{"formula": "CuFe2V3O12", "sg": "P-1, #2", "xc": "r²SCAN+U", "elastic constant (C45) [GPa]": -1.6, "elastic constant (C46) [GPa]": -3.5, "elastic constant (C56) [GPa]": 4.2}
{"formula": "C28H18N6O10Zn2", "sg": "P-1, #2", "xc": "r²SCAN+rVV10", "elastic constant (C11) [GPa]": 32.9, "elastic constant (C12) [GPa]": 23.4, "elastic constant (C13) [GPa]": 9.4, "elastic constant (C22) [GPa]": 109, "elastic constant (C23) [GPa]": 19.6, "elastic constant (C33) [GPa]": 42.2}
{"formula": "La2NiPd", "sg": "P21/m", "xc": "r²SCAN", "elastic constant (C44) [GPa]": 15.3, "elastic constant (C55) [GPa]": 14.3, "elastic constant (C66) [GPa]": 25.0, "elastic constant (C15) [GPa]": -3.0, "elastic constant (C25) [GPa]": 3.3, "elastic constant (C35) [GPa]": -2.7}
{"formula": "LiZrNiGa", "sg": "F-43m, #216", "xc": "r²SCAN", "elastic constant (C11) [GPa]": 206, "elastic constant (C12) [GPa]": 82.5, "elastic constant (C44) [GPa]": 98.3}
{"formula": "Ba2VO4", "sg": "I4/mmm", "xc": "r²SCAN+U", "elastic constant (C11) [GPa]": 186, "elastic constant (C12) [GPa]": 67.2, "elastic constant (C13) [GPa]": 59.9, "elastic constant (C33) [GPa]": 165, "elastic constant (C44) [GPa]": 34.5, "elastic constant (C66) [GPa]": 82.8}
{"formula": "Cs5FeO4", "sg": "P21/c, #14", "xc": "r²SCAN+U+rVV10", "elastic constant (C44) [GPa]": 10.5, "elastic constant (C55) [GPa]": 8.8, "elastic constant (C66) [GPa]": 11.9, "elastic constant (C15) [GPa]": -3.3, "elastic constant (C25) [GPa]": -1.6, "elastic constant (C35) [GPa]": -0.9}
{"formula": "Cs2Nb3O5Cl7", "sg": "C2/c, #15", "xc": "r²SCAN+rVV10", "elastic constant (C11) [GPa]": 37.3, "elastic constant (C12) [GPa]": 17.0, "elastic constant (C13) [GPa]": 15.4, "elastic constant (C22) [GPa]": 106, "elastic constant (C23) [GPa]": 43.0, "elastic constant (C33) [GPa]": 79.5}
{"formula": "Zr4CoRh3", "sg": "Pm, #6", "xc": "r²SCAN", "elastic constant (C46) [GPa]": 0.8}